Computed values

wurtzite BeO (P63mc), vacancy of Be next to interstitial H, charge 0, C1 symmetry, atom: the defect's H, with 1 O as neighbours by r²SCAN => H − D isotopic difference in harmonic zero-point vibrational energy (ZPVE) 89 meV